First-principles data

compound & case & method & remark & result \\
\hline
Si0.5Ge0.5(100)-(2×1):Cl with one Cl per dimer atom & surface Cl atom (bonded to Mo of the adsorbate; 0.8 Å below the adsorbate-free surface's top heavy atom) beside reacted MoO2Cl2 (turned into Cl3MoO2 (with Cl from the slab, on Si)), surface coverage 0.82 nm⁻² & r2SCAN+rVV10 & one random arrangement of the alloy; other products may be lower & Cl–Mo bond length to the adsorbate 2.36 Å \\
bare 2×2 adatom–rest-atom reconstructed (111) face of Si & Cl atom (in ClMoO2; bonded to Mo) of reacted MoO2Cl2 (split into ClMoO2 (on Si) and Cl (on Si)), surface coverage 0.65 nm⁻² & r2SCAN+rVV10 & the real surface's full reconstruction is left out; other products may be lower & bond distance R(Cl–Mo) 2.27 Å; height z (z = 0 at the top heavy atom of the adsorbate-free surface) 2.0 Å \\